* Cs$_{3}$RbAuI$_{2}$Cl [#6]: HSE06 (remark: doubtful: it includes the strain energy of another functional's geometry) mixing energy relative to Rb$_{4}$AuI$_{2}$Cl and Cs$_{4}$AuI$_{2}$Cl in the P2/m structure 4.477 meV per atom